Formula & System & Functional & Remark & Thermochemical threshold energy at 0 K [eV] \\
\hline
gas-phase ion-pair formation e⁻ + Ta(tBu)Cl4 → Ta(tBu)Cl3⁺ (rearranged) + Cl⁻ + e⁻ & - & ωB97M-V//ωB97X-D3(BJ) & not checked against measurements & 6.58 \\
electron-impact ion-pair formation from gas-phase Co(CO)(NO)(PH3) producing Co(CO)(NO)⁻ and PH3⁺ & - & PBE0-D3(BJ)//ωB97X-D3(BJ) & not checked against measurements & 9.38 \\
the gas-phase dissociative electron attachment e⁻ + SiCl(NMe2)2 → Si(NMe2)2 + Cl⁻ & - & B2GP-PLYP-D3(BJ)//ωB97X-D3(BJ) & not checked against measurements & -0.61 \\
the gas-phase dissociative electron attachment e⁻ + SbOF2 → SbOF⁻ + F & - & ωB97M-V//ωB97X-D3(BJ) & not checked against measurements & 1.40 \\
gas-phase dissociative electron attachment e⁻ + GaMe2(OEt) → GaMe(OEt)⁻ + CH3 & - & r²SCAN-D4//ωB97X-D3(BJ) & not checked against measurements & 1.55 \\
electron-impact dissociative attachment of MoClI gas forming MoCl and I⁻ & - & r²SCAN-D4//ωB97X-D3(BJ) & not checked against measurements & -0.32 \\
reaction CF3COOH(g) + e⁻ → CF3CO(g) + OH⁻(g) & parent molecule: trifluoroacetic acid & PBE0-D3(BJ)//ωB97X-D3(BJ) & not checked against measurements & 3.06 \\
O⁻ + Ta(OH)2⁺ ion-pair channel of gas-phase TaO(OH)2 under electron impact & - & r²SCAN-D4//ωB97X-D3(BJ) & not checked against measurements; a ground state's spin is unsure & 13.45 \\
gas-phase dissociative ionization e⁻ + InMe(NH2) → InMe + NH2⁺ + 2 e⁻ & - & B2GP-PLYP-D3(BJ)//ωB97X-D3(BJ) & not checked against measurements & 12.66 \\
fragmentation of an isolated AlCl(SH) molecule into AlCl⁻ and SH upon electron attachment & - & B2GP-PLYP-D3(BJ)//ωB97X-D3(BJ) & not checked against measurements & 1.92 \\
PtBr⁻ + O dissociation channel of electron attachment to an isolated PtOBr molecule & - & B2GP-PLYP-D3(BJ)//ωB97X-D3(BJ) & not checked against measurements; includes a large, rough spin-orbit shift; a ground state's spin is unsure & 1.45 \\
gas-phase dissociative ionization e⁻ + AlCl(SMe) → Al(SMe)⁺ + Cl + 2 e⁻ & - & ωB97M-V//ωB97X-D3(BJ) & not checked against measurements & 11.45 \\
gas-phase dissociative electron attachment e⁻ + MoCpMe2 → MoMe2 + Cp⁻ & - & r²SCAN-D4//ωB97X-D3(BJ) & not checked against measurements; a ground state's spin is unsure & 1.33 \\
Cl⁻ + ZrH2Cl⁺ ion-pair channel of gas-phase ZrH2Cl2 under electron impact & - & ωB97M-V//ωB97X-D3(BJ) & not checked against measurements & 9.10 \\
the gas-phase dissociative electron attachment e⁻ + MoF5(NH2) → MoF5 + NH2⁻ & - & B2GP-PLYP-D3(BJ)//ωB97X-D3(BJ) & not checked against measurements & 1.68 \\
gas-phase dissociative electron attachment e⁻ + Hnacnac → CH3NHC(CH2)CHC(CH3)NCH3 + H⁻ & parent molecule: N,N'-dimethyl-2,4-pentanediimine (enamine) & B2GP-PLYP-D3(BJ)//ωB97X-D3(BJ) & not checked against measurements; spin-contaminated & 3.24 \\